First-principles data

a 5-layer stack of WSe2 in AbA BcB AbA BcB CaC stacking, sites lettered from the bottom, anions in capitals
functional: DFT-LDA
remark: not checked against measurements; the LDA lacks long-range dispersion
interlayer binding energy (per interface): 12.44 meV/Å²

cubic cobalt silicide (CoSi) (P213, no. 198), Co-Si divacancy
functional: RPBE
remark: not checked against measurements
binding energy (positive if they attract) (Si vacancy and Co vacancy): 0.23 eV

cubic BP, In substituting for B (In_B), charge q = 0, n_def = 1×10²⁰ cm⁻³
functional: r2SCAN + T-matrix and Boltzmann transport
remark: this method missed its lab check
lattice thermal conductivity at 300 K (free paths limited by boundaries to 20 nm): 26.0 W/(m K)
lattice thermal conductivity at 300 K (free paths limited by boundaries to 100 nm): 55.7 W/(m K)
lattice thermal conductivity at 300 K (free paths limited by boundaries to 1000 nm): 86.6 W/(m K)

orthorhombic SrPtIn4 intermetallic (Cmcm, no. 63), r2SCAN cell and atomic positions, with b > c > a
functional: HSE06 + Boltzmann transport with a constant mean free path
remark: the same calculation in r2SCAN missed its lab check
apparent carrier density from the size of the mean Hall coefficient at 295 K: 6.65 ×10²² cm⁻³
Hall mobility at 295 K per nm of mean free path: 0.522 cm²/(V s)

gas-phase dissociation SnMe(OMe)3⁺ → SnMe(OMe)2 + OCH3⁺ (rearranged)
functional: ωB97M-V//ωB97X-D3(BJ)
remark: not checked against measurements
dissociation energy at 0 K: 1.47 eV

monoclinic La3Ge3Cl2 (C2/m, no. 12), crystal structure from r²SCAN, cell edges b, c, a in order of increasing length
functional: LAK + Boltzmann transport with a constant mean free path
remark: the same calculation in r2SCAN missed its lab check; without dispersion, so weakly bound layers or chains may lie too far apart; the mean Hall coefficient's sign depends on the scattering that is assumed; so anisotropic that a polycrystal's value can lie far from the mean
ordinary weak-field Hall coefficient at 295 K (negative if electron-like) (averaged over directions): 6.49 ×10⁻¹⁰ m³/C

hydroxylated m-HfO2(-111) with terminal and bridging OH coverages of 2.3 and 2.3 nm⁻², C atom (in C13H17Hf; bonded to 3 C and Hf; one of 2 alike) of the adsorbed product of the step O-H* + Hf(MeCp)2Me(OMe) → O-Hf(MeCp)2Me* + MeOH, surface coverage 0.76 nm⁻²
functional: HSE06 ΔSCF on r2SCAN+rVV10 geometries
remark: its lab check passed, but had no case like this; the product may have lower forms
core-level C 1s binding energy (from the vacuum level of the adsorbate-free surface, calibrated to one measured line): 289.70 eV

amorphous indium gallium zinc oxide with an atomic ratio of In:Ga:Zn = 1:1:2, O atom (bonded to 1 In, 1 Ga and 2 Zn at 1.86 to 2.24 Å), non-defective cell, melt-quench realization 5
functional: r2SCAN meta-GGA
remark: such values missed their lab check; a learned potential made the glass
quadrupole coupling C_Q of ¹⁷O: 3.46 MHz
field-gradient asymmetry η: 0.79

O vacancy near the amorphous HfO2/amorphous In3GaZn2O8 interface, 0.7 Å from interface 2 in a-In3GaZn2O8, coordinated by 1 Hf and 3 In
functional: HSE06 hybrid DFT
remark: one site in one model
net spin moment (charge state +2): 0.00 μB
shortest distance across the vacancy, In-In (charge state +2): 3.49 Å

zinc-blende GaSb (F-43m), As on Ga's site
functional: DD-RSH-CAM
remark: an unsure finite-size correction; unreliable, as a larger cell changes the relaxation energy greatly
mean phonon energy (electron capture at charge +1): 18 meV

gas-phase reaction ZnH2 + NH3 → ZnH(NH2) + H2
functional: PBE0-D3(BJ)
remark: not checked against measurements
reaction enthalpy at 298 K: -7.3 kJ/mol
reaction entropy at 298 K and 1 bar: -2 J/(mol K)

a-InGaZnO4 obtained at a quenching rate of 270 K ps⁻¹, Ga atom (bonded to 4 O; 3.45 Å from the defect) at interstitial H (charge +1; as a hydroxyl; nearest metals Ga at 2.4 Å, Zn at 2.4 Å, Zn at 2.6 Å, Zn at 2.9 Å and Zn at 3.2 Å)
functional: r2SCAN meta-GGA
remark: such values missed their lab check; a learned potential made the glass
quadrupole coupling C_Q of ⁷¹Ga: 16.2 MHz
field-gradient asymmetry η: 0.31

reactant complex of the gas-phase ligand exchange Cu(Me-amd) + BH3 → CuH + BH2N(C(CH3)(NCH3))(CH3), singlet; Me-amd: N,N'-dimethylacetamidinate
functional: PBE0-D3(BJ)//ωB97X-D3(BJ)
remark: not checked against measurements
enthalpy at 298 K relative to the separated reactants: -127.6 kJ/mol

the gas-phase dissociative electron attachment e⁻ + SnMe3Cl → SnMe3 + Cl⁻
functional: PBE0-D3(BJ)//ωB97X-D3(BJ)
remark: not checked against measurements
thermochemical threshold energy at 0 K: 0.71 eV

tetragonal P42/nmc ZrO2 with Nd substituting 12.5% of the cation sites and charge-compensating vacancies on 3.12% of the O sites, fully relaxed, single Zr28Nd4O62 SQS
functional: HSE06 hybrid DFT
remark: not checked against measurements
mean optical permittivity: 4.64

Ge–H bond scission by HF2⁻(aq) in the SiGe model cluster GeH(SiH3)F–H, 3 extra explicit H2O, [etchant] = 1 M, associative pathway
functional: ωB97M-V/C-PCM//B3LYP-D4
remark: this method missed its lab check
Gibbs energy of the reactant complex relative to the separated reactants (25 °C): 15.2 kJ/mol
Gibbs energy of the intermediate relative to the separated reactants (adduct, 25 °C): 14.7 kJ/mol
Gibbs energy of the second transition state relative to the separated reactants (Ge-H breaks and H transfer, 25 °C): 119.7 kJ/mol
Gibbs energy of the product complex relative to the separated reactants (25 °C): -8.8 kJ/mol

Ni substituting for one Si atom at a depth of 1.5 Å in Si-terminated CoSi2(111)
functional: BEEF-vdW on rescaled rev-vdW-DF2 geometries
remark: the same calculation in rev-vdW-DF2 missed its lab check on pure metals; the thin clean slab is slightly more stable with its upper planes slid
substitution energy (Ni taken from ferromagnetic solid Ni, Si returned to solid Si): 0.79 eV
segregation energy (from the like site 6.1 Å deep, negative if this site is favored): 0.13 eV

amorphous hydrogenated silicon carbonitride (a-SiCN:H) containing 21 at.% hydrogen (Si46N32C26H28 model), one H2 molecule, most stable site in a single supercell, center 2.6 Å from the nearest unperturbed host atom, shortest guest–host distance d(H–H) = 2.51 Å
functional: PBE0-D3(BJ) on r2SCAN+rVV10 geometries
remark: not checked against measurements; the glass is a bond-switching model; for the intact gas, which may also react with the glass
solution energy (from the free gas, negative if bound): -0.19 eV

alpha-quartz SiO2, Sn–vacancy defect pair (Sn_Si–V_O), charge +1, spin 1/2, about C1 symmetry, nucleus: O with 1 Si at 1.60 Å and 1 Sn at 1.93 Å, 1.93 Å from the atom with the most spin
functional: HSE06 hybrid DFT
remark: this charge is never the stable one
net p spin on the atom (in its PAW sphere): 0.056 electrons

non-crystalline In-Ga oxide of metal composition In:Ga = 1:5, hydroxyl's H at interstitial H (charge +1)
functional: LAK on r2SCAN geometries
remark: such values missed their lab check, which had only other elements; a learned potential made the glass; some sites include a lasting rearrangement of the glass
size of the quadrupole coupling C_Q of ²H (mean over 8 sites): 0.242 MHz
size of the quadrupole coupling C_Q of ²H (lowest of 8 sites): 0.195 MHz
size of the quadrupole coupling C_Q of ²H (highest of 8 sites): 0.291 MHz
scatter (1σ) of the size of the quadrupole coupling C_Q of ²H (over 8 sites): 0.034 MHz
size of the quadrupole coupling C_Q of ²H (mean over the 4 sites where its O is bonded to 2 Ga): 0.239 MHz
size of the quadrupole coupling C_Q of ²H (mean over the 3 sites where its O is bonded to 1 In and 1 Ga): 0.240 MHz

solid W(C5H15N2Si)(NtBu)2Br (C5H15N2Si has SMILES CN(C)[N-][Si](C)(C)C), molecular crystal, space group P21/c, 4 formula units per primitive cell, an ordered model of a disordered crystal
functional: rev-vdW-DF2
mean W-Br bond length: 2.519 Å
mean W-N bond length: 1.947 Å
shortest intermolecular C-H contact: 2.79 Å
shortest intermolecular H-H contact: 2.25 Å
shortest intermolecular Br-H contact: 2.94 Å

(Ca, Si)-codoped w-GaN with Ca on 16.7% and Si on 16.7% of cation sites, fully relaxed, single Ga32Ca8Si8N48 SQS
functional: r2SCAN meta-GGA
remark: not checked against measurements
lattice constant a: 3.241 Å
lattice constant c: 5.217 Å

parallel-stacked PtS2 (top)/HfS2 (bottom) bilayer in the AbC BcA configuration, stacking written from the bottom layer up, anion sites capitalized, lattice mismatch fully accommodated by strain
functional: HSE06 on r2SCAN+rVV10 geometries
remark: not checked against measurements
calculated band gap: 1.8 eV

amorphous indium gallium zinc oxide with an atomic ratio of In:Ga:Zn = 10:1:1, O atom (bonded to 3 In and 1 Ga; 2.83 Å from the defect) (the higher in coupling of 2 such) at an O vacancy holding one H (charge +1; as H on metal; the missing O was bonded to 4 In; nearest metals In at 2.0 Å, In at 2.3 Å, In at 2.6 Å, In at 2.7 Å and Ga at 3.4 Å)
functional: LAK on r2SCAN geometries
remark: such values missed their lab check; a learned potential made the glass
quadrupole coupling C_Q of ¹⁷O: 2.80 MHz